Computed values

PBEsol on r²SCAN geometries run on SiC (silicon carbide) (space group P63mc, hexagonal), SSSF (2,4) on (0001), 6H polytype, Zhdanov symbol read in the direction of the Si-terminated face finished: step in an electron's potential energy across the fault (going towards the cation face) = 0.000 eV
HSE06 on r²SCAN geometries run on InN (indium(III) nitride) (space group P63mc, hexagonal), I1-type BSF on (0001), 3% out-of-plane tensile strain, with work against the resulting constant stress counted in the energy finished: step in an electron's potential energy across the fault (going towards the cation face) = -0.082 eV
LDA on r²SCAN geometries run on AlN (aluminum nitride) (space group P63mc, hexagonal), embedded four-layer slab with cubic stacking on (0001), for the two interfaces together finished: step in an electron's potential energy across the fault (going towards the cation face) = -1.112 eV
PBEsol on r²SCAN geometries run on InP (indium(III) phosphide) (space group P63mc, hexagonal), extrinsic-type stacking fault on the (0001) plane finished: step in an electron's potential energy across the fault (going towards the cation face) = -0.031 eV
PBEsol on r²SCAN geometries run on InSb (indium(III) antimonide) (space group F-43m, cubic), intrinsic stacking fault (ISF) on (111), 3% out-of-plane tensile strain, with work against the resulting constant stress counted in the energy finished: step in an electron's potential energy across the fault (going towards the cation face) = -0.008 eV
PBEsol on r²SCAN geometries run on BeO (beryllia) (space group P63mc, hexagonal), intrinsic I_2 fault on the (0001) plane finished: step in an electron's potential energy across the fault (going towards the cation face) = -0.268 eV
PBEsol on r²SCAN geometries run on InAs (space group F-43m), coherent twin boundary on (111), a rotation twin, under 2% tensile biaxial strain in the plane finished: step in an electron's potential energy across the fault (going towards the cation face) = 0.020 eV
PBEsol on r²SCAN geometries run on AlSb (aluminum antimonide) (space group F-43m, cubic), intrinsic stacking fault (ISF) on (111), ε_xx = ε_yy = −2%, with x and y in the plane finished: step in an electron's potential energy across the fault (going towards the cation face) = 0.001 eV
PBEsol on r²SCAN geometries run on CdTe (space group F-43m), intrinsic stacking fault on (111), under 3% compressive strain along the plane's normal, counting the work against that constant stress finished: step in an electron's potential energy across the fault (going towards the cation face) = 0.013 eV
HSE06 on r²SCAN geometries run on BN (space group P63mc), I3 (T2) stacking fault on (0001) finished: step in an electron's potential energy across the fault (going towards the cation face) = -0.089 eV
PBEsol on r²SCAN geometries run on CdS (cadmium sulphide) (space group P63mc, hexagonal), intrinsic I_2 fault on the (0001) plane finished: step in an electron's potential energy across the fault (going towards the cation face) = -0.068 eV
LDA on r²SCAN geometries run on CdSe (cadmium selenide) (space group P63mc, hexagonal), intrinsic I_2 fault on the (0001) plane finished: step in an electron's potential energy across the fault (going towards the cation face) = -0.038 eV